{"compound": "ordered TaNbMo0.5W0.5P3", "space_group": "Amm2, #38", "method": "DFT-PBE", "remark": "doubtful: it includes the strain energy of another functional's geometry", "formation energy referenced to the Amm2 phases of TaNbMoP3 and TaNbWP3 [meV per atom]": -0.351}